r²SCAN predicts that C_O with added H near the a-SiO2/a-InGaZnO4 interface (1.7 Å deep in a-InGaZnO4, measured from interface 1) (remark: one site in one model; a metastable level in HSE06; includes a wider rearrangement of the stack; the same calculation in HSE06 missed its lab check) has a defect level (+2/+1) above E_V of a-InGaZnO4 of 1.41 eV.